First-principles data

compound & case & method & remark & energy of a hydroxyl group with two neighbouring trapped electrons, referenced to the hydride (net charge -1) [eV] \\
\hline
H_i in a-In-Sn-Zn-O (In:Sn:Zn = 1:1:1) & site mean & DD-PBE0 & a learned potential made the glass; not checked against measurements; some of its traps are shallow in r2SCAN, and may ionise in a larger cell & -0.54 \\